| formula | symmetry | case | method | mean atomic volume [Å^3/atom] |
|---|---|---|---|---|
| TiNbCl$_6$ | Fm-3m, no. 225 | external pressure of 1 GPa | GGA-PBEsol | 27 |